amorphous HfO<sub>2</sub> film surface with an areal OH density of 6.7/nm², reaction O-H* + HfCl4 → O-HfCl3* + HCl at a full inhibitor layer of butyltrihydroxysilane (bound by Si(nBu)(OH)3 + OH* → SiC4H11O3* + H2O; 4.2 per nm²), supercell area 1.19 nm², p<sub>gas</sub> = 10 Pa; transition-state theory on r²SCAN+rVV10 (remark: not checked against measurements; an unconfirmed saddle; one patch of a glass that a learned potential made; other bonds change too; the reference layer relaxed to a lower form; with estimated vibrations); log10 of the net rate per site in s⁻¹, ignoring competing reactions (150 °C) -6.9; log10 of the net rate per site in s⁻¹, ignoring competing reactions (250 °C) -5.8; log10 of the net rate per site in s⁻¹, ignoring competing reactions (350 °C) -5.1